Simulation summary

At the hybrid DFT (HSE06) level, HfSnGe3SiN8 (Pm) (remark: doubtful: it includes the strain energy of another functional's geometry) shows a ΔE_mix vs. Pm Sn2Ge3SiN8 and Pm Hf2Ge3SiN8 of 3.114 meV/atom.